First-principles data

Calculations on PbAl₂Br₆ (space group #146) with r2SCAN+D3(BJ) yield a formation energy of -1.25 eV/atom.
Calculations on the (010) surface plane of CdNa₆Ge₂ (space group #12) (slab thickness = 5.2 Å) with r2SCAN+SOC yield a work function of 2.30 eV.
Calculations on GaAl₂Hf (space group #22) with AM05 yield a density of states within about 0.4 eV of the Fermi level of 0.329 states/eV per atom.
With r2SCAN meta-GGA, we obtain for Cu substituting for Pb in PbO (space group I4/m) (1 in 12) (remark: doubtful: it includes the strain energy of another functional's geometry) a substitution energy of 1.47 eV.
With r2SCAN meta-GGA, we obtain for the (100) surface plane of Pd₇Fe₅ (space group #12) (slab thickness = 13.2 Å) a surface energy of 2.17 J/m2.
With GGA-PBEsol, we obtain for Zn substituting for Co in Mg2FeCo3 (space group R-3m) (1 in 12) a substitution energy of -0.22 eV.
Calculations on a sheet of MnGeCl4 (space group C2/m) (2 layers) with MS0 yield an ionization potential of 6.81 eV.
With DFT-LDA, we obtain for the (11-20) surface plane of Al₄CuNi₂ (space group #160) (slab thickness = 5.5 Å) a work function of 4.45 eV.
With GAM, we obtain for ZrAg₃NaSe₃S (space group #160) a static dielectric constant of 8.0.
With rigid-ion Morse (force field), we obtain for the (110) surface plane of TiGeO₄ (space group #12) (slab thickness = 7.0 Å) a surface energy of 1.43 J/m2.
Calculations on Al₅CuY₃ (space group #189) with r2SCAN+D3(BJ)-ATM yield a theoretical band gap of 0.00 eV.
With DFT-LDA, we obtain for the (11-20) surface plane of Ti₂GeN (space group #166) (slab thickness = 4.5 Å) a density of states within about 0.2 eV of the Fermi level of 0.802 states/eV per atom.
With GGA-PBEsol, we obtain for the (110) surface plane of MnInScSe₃ (space group #63) (slab thickness = 11.1 Å) (remark: not the ground state) a mean distance to the nearest neighbour of 2.553 Å, a distance between the film's outermost nuclei of 10.37 Å and a shortest distance between two atoms of 2.358 Å.
With r2SCAN+SOC, we obtain for the (001) surface plane of AlPtSc (space group #62) (slab thickness = 7.5 Å) (remark: doubtful: it includes the strain energy of another functional's geometry) a surface energy of 1.73 J/m2.
Calculations on a slab cut parallel to the (100) plane of TlHBr₂ (ca. 7 Å thick, in the ordered crystal's own setting) with HSE06 hybrid DFT yield a theoretical band gap of 3.60 eV.
With r2SCAN meta-GGA, we obtain for a rhenium-for-silicon substitution in A15 trimolybdenum silicide (1/8 substitution) a density of states within about 0.4 eV of the Fermi level of 0.573 states/eV per atom.